Computed values

* gaseous Ta(NtBu)(OH)⁻, doublet, anion of: (tert-butylimido)(hydroxo)tantalum: ωB97X-D3(BJ) r(Ta-N) 1.809 Å, r(Ta-O) 1.976 Å, angle between the Ta–N and Ta–O bonds 152 °
* homogeneous gas-phase protolytic reaction between TaBr5 and N2H4 producing Ta(NH2NH)Br4 and HBr: ωB97X-D3(BJ) distance between the newly bonded Ta and N atoms in the first product 1.95 Å, MBO of the newly formed Ta–N bond in product 1 1.62, Ta Hirshfeld charge (first product) 0.50 e, newly formed H–Br bond distance in product 2 1.42 Å, Mayer bond order of the new H-Br bond in the second product 0.99
* homogeneous gas-phase ligand metathesis TaBr5 + SiH3N(CH3)2 → Ta(N(CH3)2)Br4 + SiH3Br: ωB97X-D3(BJ) distance between the newly bonded Ta and N atoms in the first product 1.90 Å, MBO of the newly formed Ta–N bond in product 1 1.37, Ta Hirshfeld charge (first product) 0.55 e, newly formed Si–Br bond distance in product 2 2.21 Å, Mayer bond order of the new Si-Br bond in the second product 1.13, q(Si) (Hirshfeld, second product) 0.31 e